DFT results

bilayer of GaSe-type GaInSe2 (Se-In-Ga-Se from the bottom) on SnSe2 in AbC CaaC stacking, registry given bottom first, anions in caps, strained to a shared lattice constant a by r2SCAN+rVV10 (remark: not checked against measurements) => energy relative to AbC AbbA stacking 76.32 meV per unit cell, interlayer spacing d (between the facing atomic planes) 3.865 Å, potential step ΔV (upper minus lower vacuum) 271.4 mV
a bilayer of GaSe-type GaInS2 (S-In-Ga-S from the bottom) on HfSe2 midway between AbC AbbA and AbC BccB stacking, sites lettered from the bottom, anions in capitals, strained to a common lattice by HSE06-D3(BJ) on r2SCAN+rVV10 geometries (remark: not checked against measurements; sensitive to the layer spacing, which this method didn't relax) => energy relative to AbC AbbA stacking 31.94 meV per unit cell
a bilayer of GaSe-type GaInS2 (S-In-Ga-S from the bottom) on PtSe2 midway between AbC AbbA and AbC BccB stacking, sites lettered from the bottom, anions in capitals, strained to a common lattice by rev-vdW-DF2 (remark: not checked against measurements; sensitive to the choice of valence shells) => energy relative to AbC AbbA stacking 20.42 meV per unit cell, interlayer spacing d (between the facing atomic planes) 3.101 Å
bilayer of GaSe-type Ga2SeTe (Te-Ga-Ga-Se from the bottom) on SnSe2 midway between AbC AbbA and AbC BccB stacking, registry given bottom first, anions in caps, strained to a shared lattice constant a by r2SCAN+rVV10 (remark: not checked against measurements; rough, as the gap is nearly or fully closed) => energy relative to AbC AbbA stacking 18.24 meV per unit cell, interlayer spacing d (between the facing atomic planes) 3.472 Å, potential step ΔV (upper minus lower vacuum) -121.7 mV
parallel bilayer of GaSe-type AlSe on ZrS2 midway between AbC AbbA and AbC BccB stacking, registry given bottom first, anions in caps, strained to a shared lattice constant a by optB86b-vdW (remark: not checked against measurements; sensitive to the choice of valence shells) => energy relative to AbC AbbA stacking 21.13 meV per unit cell, interlayer spacing d (between the facing atomic planes) 3.207 Å
bilayer of GaSe-type Ga2SSe (S-Ga-Ga-Se from the bottom) on SnS2 midway between AbC AbbA and AbC BccB stacking, registry given bottom first, anions in caps, strained to a shared lattice constant a by r2SCAN+rVV10 (remark: not checked against measurements) => energy relative to AbC AbbA stacking 14.82 meV per unit cell, interlayer spacing d (between the facing atomic planes) 3.240 Å, potential step ΔV (upper minus lower vacuum) 243.0 mV
a bilayer of GaSe-type Ga2SSe (S-Ga-Ga-Se from the bottom) on PtSe2 midway between AbC AbbA and AbC BccB stacking, sites lettered from the bottom, anions in capitals, strained to a common lattice by rev-vdW-DF2 (remark: not checked against measurements; sensitive to the choice of valence shells) => energy relative to AbC AbbA stacking 22.32 meV per unit cell, interlayer spacing d (between the facing atomic planes) 3.185 Å